DFT (r2SCAN) predicts that interstitial Hf in HfSi2 (Cmcm) (in an open site, not as a dumbbell, lowest such form found) has a defect relaxation volume (108-site supercell) of 34.3 Å^3 and a Bader charge on the interstitial Hf atom of 0.65 e. RPBE on rescaled r²SCAN geometries predicts that a freestanding (111) thin film (t = 1.78 nm) of Ir (Fm3̄m, no. 225) (8-atomic-layer slab, ordered H adsorption on the top side at a coverage of 7.8 × 10¹⁴ atoms/cm², conduction along [101̄] at 300 K) (remark: not checked against measurements) has a width-normalized ballistic conductance at ΔEF = -0.2 eV of 34.0 G₀/nm, a width-normalized ballistic conductance at ΔEF = -0.1 eV of 33.1 G₀/nm, a width-normalized ballistic conductance at ΔEF = +0.1 eV of 31.7 G₀/nm and a width-normalized ballistic conductance at ΔEF = +0.2 eV of 33.6 G₀/nm. HSE06 on r²SCAN geometries gives an O atom (bonded to 1 In and 2 Zn; 2.76 Å from the defect) at an O vacancy holding one H (charge +1; as H on metal; the missing O was bonded to 1 Ga and 3 Zn; nearest metals Ga at 1.7 Å, Zn at 2.0 Å, Zn at 2.3 Å, Zn at 2.6 Å and Ga at 3.8 Å) in a-InGaZnO₄ at a low density of 4.75 g/cm³ (remark: such values missed their lab check; a learned potential made the glass) a ¹⁷O NMR quadrupolar coupling parameter C_Q of 5.92 MHz. r²SCAN on r²SCAN+rVV10 geometries gives a Cl atom (in ClSi; bonded to Si) of reacted Si2Cl6 (split into ClSi (on Ru), 3 × Cl (on Ru) and Cl2Si (on Ru)) on bare Ru(0001) (coverage 0.99 per nm²) (remark: other products may be lower) a ground-state Bader charge of Cl of -0.74 e, a Q_Bader of Cl (final state, incl. core-hole charge) of -0.07 e and a Bader electron gain ΔN of the adsorbate in response to core ionization (overestimates the transferred charge) of 1.02. r²SCAN+rVV10 predicts that antipolar Pbca-HfO₂ with 3.12% of the host cations replaced by calcium and 1.56% of the oxygen sites left vacant to compensate (in-plane lattice fixed to the polar phase's (001) plane at +3% biaxial strain, most stable orientation of this phase, one Hf₃₁CaO₆₃ special quasirandom structure) (remark: not checked against measurements) has a minimum pseudocubic lattice parameter of 4.887 angstrom, a length of the middle pseudocubic axis of 5.172 angstrom and a largest pseudocubic lattice parameter of 5.392 angstrom. rev-vdW-DF2 gives atomic P on the ferromagnetic Co(0001) surface (2.1 phosphorus atoms per square nanometre, energetically most favourable site) a ν_min(P) (lowest of 3 modes, fixed host) of 187 cm-1, a middle of three vibrational eigenfrequencies with only the P atom free to move of 193 cm-1 and a P vibrational frequency (highest of three modes, frozen lattice) of 345 cm-1. rev-vdW-DF2 gives the reaction Ni(acac)2* → Ni(CH3C(O)CC(CH3)O)(acac)* + H* on Al/Ni-terminated NiAl(110) precovered with 1.2 acac per nm² (1.64 nm² cell, acac: acetylacetonate) (remark: this method missed its lab check on clean surfaces' barriers; any barrier to entering the layer is left out) a TS energy vs. gas-phase reactant of -0.12 eV. HSE06-D3(BJ)//r²SCAN+rVV10 gives the reaction [C2H2N3]H* + MoCl5 → [C2H2N3]MoCl4* + HCl at a full inhibitor layer of 1,2,4-triazole (bound by triazole + OH* → C2H2N3* + H2O; 2.7 per nm²), less one molecule per cell, on non-crystalline Al₂O₃ with 7.2 surface OH groups per square nanometer (simulation cell cross-section 1.11 nm²) (remark: not checked against measurements; one patch of a glass that a learned potential made; the slab has a lower form) an energy of the separated products relative to the separated reactants of 1.05 eV. r²SCAN+rVV10//PBE0-D3(BJ) predicts that the gas-phase reaction SiCl3N(C(CH3)(NCH(CH3)2))(CH(CH3)2) → SiCl3N(C(CH3)(NCH(CH3)2))(CHCH3) + CH3 (remark: not checked against measurements) has a 298 K enthalpy of reaction of 279.4 kJ mol⁻¹. r²SCAN+rVV10 gives Pca2₁ HfO₂ (ε_biax = 0%, (101) film, monodomain, axes: 1 long, 3 along P (P = 0 in fluorite)) (remark: not checked against measurements) an elastic constant C11 of 414 GPa, an elastic constant C22 of 420 GPa, an elastic constant C33 of 408 GPa, an elastic constant C23 of 135 GPa, an elastic constant C13 of 121 GPa and an elastic constant C12 of 160 GPa. DLPNO-CCSD(T)/CBS//B3LYP-D4 plus ωB97M-V/SMD solvation predicts that the aqueous cleavage of the Si-N bond of Si(NH2)3-NH2 (a cluster model of silicon nitride) by F⁻ with NH4⁺ (3 further explicit waters, etchant at 1 mol/L, its parts already together, associative path) (remark: this method missed its lab check) has a Gibbs free energy of association of the separated reactants into the reactant complex at 25 °C of 22.5 kJ mol⁻¹, a relative Gibbs energy of TS1 (Si-F formation, 25 °C, separated reactants taken as zero) of 42.5 kJ mol⁻¹, a free energy of intermediate 1 (adduct) at 25 °C with respect to the separated reactants of -14.4 kJ mol⁻¹, a relative free energy at 25 °C of the adduct formed as the second intermediate, with the sum of the isolated reactants set to zero of -13.4 kJ mol⁻¹, a G_rel(TS2) at 25 °C (Si–N bond rupture, isolated reactants = 0) of 1.5 kJ mol⁻¹ and a ΔG of the product complex vs. separated reactants (25 °C) of -53.8 kJ mol⁻¹. HSE06 on r²SCAN geometries gives an O atom (neighbours Ga at 1.78 Å (which has 3 O), Ga at 1.79 Å (4 O), Zn at 2.25 Å (5 O); 2.64 Å from the defect) at an O vacancy (charge +1; the missing O was bonded to 1 Ga and 3 Zn; nearest metals Ga at 1.8 Å, Zn at 1.9 Å, Zn at 2.1 Å, Zn at 2.6 Å and Zn at 3.3 Å) in amorphous In-Ga-Zn-O (In:Ga:Zn = 1:3:6) (remark: not checked against measurements; a learned potential made the glass; this form is never the stable one in HSE06) a Fermi contact coupling A_iso of ¹⁷O of -48.2 MHz, a ¹⁷O hyperfine principal value (smallest in magnitude) of -36.6 MHz, a ¹⁷O hyperfine tensor eigenvalue of second-largest magnitude of -36.8 MHz and a largest-magnitude principal value of the ¹⁷O hyperfine tensor of -71.2 MHz. r²SCAN+rVV10 predicts that the reaction B2H6(g) → BH3* + BH3(g) (dissociative adsorption) at two bonded surface atoms (bare Ge and bare Ge) on otherwise H-saturated Si(110) (periodic surface cell, 1.25 nm²) (remark: not checked against measurements) has a pre-reaction adsorption energy, negative when bound of -0.29 eV, an overall reaction energy, from separated reactants to separated products of 1.08 eV and a reaction energy at the most stable site found, from separated reactants to separated products of 0.84 eV. r²SCAN+rVV10//rev-vdW-DF2 gives BH* on F-precovered Rh(111), 13.9 F nm⁻² (cell cross-section 1.01 nm^2) (remark: the same calculation in rev-vdW-DF2 missed its lab check on clean surfaces; an adsorbed state may be short-lived; the slab's lower magnetic state isn't used) a formation energy w.r.t. BH₃(g) + H₂(g) of -1.03 eV and a change in adsorbate binding energy from the clean surface (positive = weakened, negative = strengthened) of 1.07 eV. RPBE//rev-vdW-DF2 predicts that CH₂C(CH₂)N adsorbed on the Cu(111) surface (remark: the same calculation in rev-vdW-DF2 missed its lab check) has an energy of formation from CH₄(g), NH₃(g) and H₂(g) of 6.19 eV. r²SCAN-D4//PBE0-D3(BJ) predicts that the gas-phase reaction Se(NEtMe)2 → Se(NHMe)(NEtMe) + C2H4 (remark: not checked against measurements) has a molar enthalpy of reaction, Δ_rH_m, at 298 K of 85.6 kJ mol⁻¹. PBEsol ΔSCF on HSE06 geometries predicts that a Hf atom (bonded to 6 O at 2.01 to 2.50 Å; 5.6 Å into the amorphous HfO2 from the interface) in a stack of a-HfO₂ on a-InGa₃Zn₂O₈ (remark: atoms' shifts narrowly missed their lab check; one small model of the interface; the frozen core made Hf's shifts 21% too large in test molecules) has a Hf 4f binding energy shift relative to the average inside the amorphous HfO₂ of -0.07 eV, an initial-state Hf 4f CLS (vs. a-HfO₂ interior average) of -0.11 eV and a total minus initial-state Hf 4f core-level shift (both relative to the mean line inside the amorphous HfO₂) of 0.04 eV. ωB97X-D3(BJ) gives the gas-phase abstraction Ru(EtCp)(dmpd) + OH → Ru(CH3C(CH2)CHC(CH2)CH2)(EtCp) + H2O (dmpd: 2,4-dimethylpentadienyl) a reaction entropy change ΔS at 298 K and a pressure of 1 bar of 14.9 J/(mol K) and a reaction zero-point energy change ΔE_ZPE of -3.0 kJ mol⁻¹. DFT (PBEsol) gives polar orthorhombic (Pca21) HfO2 with Ti on 12.5% of the cation sites ((001) film at -2% biaxial strain, one quasi-random Hf28Ti4O64 cell, single domain, axis 1 the long one and 3 along the polarization as counted from fluorite) (remark: not checked against measurements) a piezoelectric constant e33 of -0.64 C/m2, a piezoelectric constant e31 of -1.22 C/m2, a piezoelectric constant e32 of -1.64 C/m2, a piezoelectric constant e15 of -0.13 C/m2 and a piezoelectric constant e24 of 0.95 C/m2. DFT (r2SCAN) predicts that Ce on Ti's site in anatase TiO2 (I41/amd) has a Bader charge of the Ce atom in charge state +3 of 2.42 e, a Bader charge of the Ce atom in charge state +2 of 2.42 e and a Bader charge of the Ce atom in charge state 0 of 2.41 e. ωB97X-D3(BJ) predicts that gaseous SiOCl(OH) (name: chloro(hydroxo)oxosilicon) has a Si Hirshfeld charge of 0.59 e, a Hirshfeld atomic charge of the terminal O on the Si centre of -0.48 e, a Cl Hirshfeld charge of -0.04 e and a q_Hirshfeld(OH) of -0.07 e. r²SCAN on r²SCAN+rVV10 geometries predicts that a free-standing (111) film of 5 cation layers cut from polar orthorhombic (Pca21) Hf0.5Zr0.5O2 (polar axis c, Hf and Zr in alternate planes, with 4 HF taken up on each face per 45 Å² cell) (remark: not checked against measurements; some molecules are loosely bound and turn easily; sensitive to the arrangement of H) has a vacuum level (VL) offset of the +P face with respect to the −P face of -3.24 eV. r²SCAN+rVV10 predicts that SiH3(NMe2) adsorbed on Si(100)-(2×1), with one Cl on each dimer atom (coverage 0.85 per nm², intact) (remark: not checked against measurements) has an adsorption energy E_ads (negative = exothermic) of -0.31 eV. DFT (r2SCAN) gives CsCl-type LaAg (Pm3̄m, no. 221) (r2SCAN-optimized geometry) (remark: the lattice has imaginary phonons at 295 K in one or more functionals) a ballistic conductance per unit area across the (001) plane of 0.576 ×10¹⁵ S/m², a ballistic conductance per unit area across the (110) plane of 0.620 ×10¹⁵ S/m² and a ballistic conductance per unit area across the (111) plane of 0.647 ×10¹⁵ S/m².